Calculated properties

* ZrNi2Cu5Al5 (Imm2): PBE net magnetic moment 0.00 μB per atom
* gadolinium cobalt germanide GdCo2Ge2 (No. 139): PBE net magnetic moment 1.42 μB per atom